Ni15SnSb4 [P4/mmm] by r²SCAN -> N(E_F) including spin-orbit coupling 0.82 per eV per atom
SrCaPt8B2 [#191] by r²SCAN -> N(E_F) including spin-orbit coupling 0.44 per eV per atom